DFT results

Within PBE0-D3(BJ)//ωB97X-D3(BJ), gaseous RhCp(PMe3) (name: (cyclopentadienyl)(trimethylphosphine)rhodium) (remark: not checked against measurements; a ground state's spin is unsure) is found to have a vertical IE of 5.95 eV, an adiabatic ionization energy of 5.62 eV, an EA (vertical) of 0.32 eV and an adiabatic electron affinity (AEA) of 0.65 eV.

Within PBE0-D3(BJ)//ωB97X-D3(BJ), gaseous AlCl2(OSiH3) (name: dichloro(siloxo)aluminium) (remark: not checked against measurements) is found to have a vertical IE of 10.87 eV, an adiabatic ionization energy of 10.49 eV, an adiabatic electron affinity (AEA) of 1.24 eV and a vertical detachment energy (VDE) of the anion of 2.61 eV.

gaseous VMe2 (name: dimethylvanadium) was studied in B2GP-PLYP-D3(BJ)//ωB97X-D3(BJ) (remark: not checked against measurements; spin-contaminated), where its vertical IE equals 7.56 eV.

Within r2SCAN-D4//ωB97X-D3(BJ), gaseous AlMe2Ph (name: dimethyl(phenyl)aluminium) (remark: not checked against measurements) is found to have a vertical IE of 8.76 eV, an adiabatic ionization energy of 8.31 eV, an adiabatic electron affinity (AEA) of 0.32 eV and a vertical detachment energy (VDE) of the anion of 1.02 eV.

gaseous TaF4Cl (name: chlorotetrafluorotantalum) was studied in r2SCAN-D4//ωB97X-D3(BJ) (remark: not checked against measurements), where its vertical IE equals 12.66 eV, its adiabatic ionization energy equals 11.31 eV, its EA (vertical) equals 0.68 eV, its adiabatic electron affinity (AEA) equals 1.21 eV and its vertical detachment energy (VDE) of the anion equals 1.89 eV.

Within PBE0-D3(BJ)//ωB97X-D3(BJ), gaseous Ir(O2CH)2 (name: bis(formato)iridium) (remark: not checked against measurements) is found to have a vertical IE of 8.65 eV, an adiabatic ionization energy of 8.56 eV and an EA (vertical) of 1.32 eV.

Within r2SCAN-D4//ωB97X-D3(BJ), gaseous Ru(CNMe) (name: (methyl isocyanide)ruthenium) (remark: not checked against measurements) is found to have a vertical IE of 6.54 eV, an adiabatic ionization energy of 6.52 eV, an EA (vertical) of 0.57 eV, an adiabatic electron affinity (AEA) of 1.01 eV and a vertical detachment energy (VDE) of the anion of 1.09 eV.

Within PBE0-D3(BJ)//ωB97X-D3(BJ), gaseous CuBr2 (name: copper dibromide) is found to have a vertical IE of 10.11 eV.

gaseous AuF2 (name: gold difluoride) was studied in r2SCAN-D4//ωB97X-D3(BJ) (remark: not checked against measurements; not a one-electron transition, so may not be a spectrum's first strong band), where its vertical IE equals 12.00 eV.

gaseous In(tBu)3 (name: tris(tert-butyl)indium) was studied in r2SCAN-D4//ωB97X-D3(BJ) (remark: not checked against measurements), where its vertical IE equals 7.10 eV, its adiabatic ionization energy equals 6.44 eV, its adiabatic electron affinity (AEA) equals 0.81 eV and its vertical detachment energy (VDE) of the anion equals 1.30 eV.

gaseous MoF4(NH2) (name: amidotetrafluoromolybdenum) was studied in r2SCAN-D4//ωB97X-D3(BJ) (remark: not checked against measurements), where its vertical IE equals 9.31 eV, its adiabatic ionization energy equals 9.10 eV, its EA (vertical) equals 1.46 eV, its adiabatic electron affinity (AEA) equals 2.16 eV and its vertical detachment energy (VDE) of the anion equals 2.61 eV.

gaseous Sn(iPr)(NMe2) (name: (dimethylamido)(isopropyl)tin) was studied in PBE0-D3(BJ)//ωB97X-D3(BJ) (remark: not checked against measurements), where its vertical IE equals 7.46 eV, its adiabatic ionization energy equals 7.07 eV, its EA (vertical) equals 0.35 eV, its adiabatic electron affinity (AEA) equals 0.60 eV and its vertical detachment energy (VDE) of the anion equals 0.85 eV.

Within B2GP-PLYP-D3(BJ)//ωB97X-D3(BJ), gaseous W(CO)5(NCMe) (name: (acetonitrile)pentacarbonyltungsten) (remark: not checked against measurements) is found to have a vertical IE of 7.54 eV, an adiabatic ionization energy of 7.45 eV, an EA (vertical) of 0.16 eV, an AEA (anion consists of loosely bound fragments) of 0.90 eV and a vertical photodetachment energy of the anion (loosely associated fragments) of 2.67 eV.

gaseous Zn(acac) (name: (acetylacetonato)zinc) was studied in ωB97M-V//ωB97X-D3(BJ) (remark: not checked against measurements), where its vertical IE equals 7.38 eV, its adiabatic ionization energy equals 6.77 eV, its EA (vertical) equals 0.78 eV, its adiabatic electron affinity (AEA) equals 1.38 eV and its vertical detachment energy (VDE) of the anion equals 2.40 eV.

Within CCSD(T)//ωB97X-D3(BJ), gaseous YCp (name: (cyclopentadienyl)yttrium) (remark: not checked against measurements; a ground state's spin is unsure) is found to have a vertical IE of 5.74 eV, an adiabatic ionization energy of 5.69 eV, an EA (vertical) of 0.32 eV and an adiabatic electron affinity (AEA) of 0.40 eV.

gaseous FeO(OH) (name: hydroxooxoiron) was studied in CCSD(T)//ωB97X-D3(BJ) (remark: not checked against measurements; a ground state's spin is unsure), where its vertical IE equals 10.44 eV, its EA (vertical) equals 1.79 eV and its adiabatic electron affinity (AEA) equals 1.90 eV.

Within CCSD(T)//ωB97X-D3(BJ), gaseous Ir(CO)(NH3) (name: ammine(carbonyl)iridium) (remark: not checked against measurements) is found to have a vertical IE of 7.67 eV and an adiabatic ionization energy of 7.62 eV.

Within CCSD(T)//ωB97X-D3(BJ), gaseous ZrCl(NH2)2 (name: diamidochlorozirconium) (remark: not checked against measurements) is found to have a vertical IE of 6.55 eV, an adiabatic ionization energy of 6.48 eV, an EA (vertical) of 0.50 eV, an adiabatic electron affinity (AEA) of 0.64 eV and a vertical detachment energy (VDE) of the anion of 0.75 eV.

Within r2SCAN-D4//ωB97X-D3(BJ), gaseous MoO(OMe)2 (name: dimethoxooxomolybdenum) (remark: not checked against measurements; a ground state's spin is unsure) is found to have a vertical IE of 6.91 eV, an adiabatic ionization energy of 6.84 eV, an EA (vertical) of 0.31 eV and an adiabatic electron affinity (AEA) of 1.04 eV.

Within PBE0-D3(BJ)//ωB97X-D3(BJ), gaseous B2Br4 (name: diboron tetrabromide) is found to have a vertical IE of 9.71 eV and an adiabatic ionization energy of 9.29 eV.

Within ωB97M-V//ωB97X-D3(BJ), gaseous W(N2) (name: (dinitrogen)tungsten) (remark: not checked against measurements; includes a large, rough spin-orbit shift; a ground state's spin is unsure) is found to have a vertical IE of 7.13 eV, an adiabatic ionization energy of 7.10 eV and an EA (vertical) of 0.45 eV.

Within ωB97M-V//ωB97X-D3(BJ), gaseous ScOBr (name: bromooxoscandium) (remark: not checked against measurements) is found to have a vertical IE of 10.04 eV, an adiabatic ionization energy of 9.50 eV, an EA (vertical) of 1.17 eV, an adiabatic electron affinity (AEA) of 1.28 eV and a vertical detachment energy (VDE) of the anion of 1.36 eV.

gaseous Ag(PMe3) (name: (trimethylphosphine)silver) was studied in B2GP-PLYP-D3(BJ)//ωB97X-D3(BJ) (remark: not checked against measurements), where its vertical IE equals 5.18 eV, its adiabatic ionization energy equals 5.09 eV, its EA (vertical) equals 0.04 eV, its AEA (anion consists of loosely bound fragments) equals 0.88 eV and its vertical photodetachment energy of the anion (loosely associated fragments) equals 1.34 eV.

gaseous TiO(OH)2 (name: dihydroxooxotitanium) was studied in B2GP-PLYP-D3(BJ)//ωB97X-D3(BJ) (remark: not checked against measurements), where its vertical IE equals 11.82 eV, its adiabatic ionization energy equals 10.43 eV, its EA (vertical) equals 0.71 eV, its adiabatic electron affinity (AEA) equals 1.00 eV and its vertical detachment energy (VDE) of the anion equals 1.17 eV.